First-principles data

Task: estimate the DFT (r2SCAN) result for a neutral V_{Hf} center in orthorhombic HfIrGe in Pnma (24-atom supercell).
Answer: average outward breathing displacement of the defect's nearest neighbours -0.051 Å and displacement d_max of the most displaced host atom 0.294 Å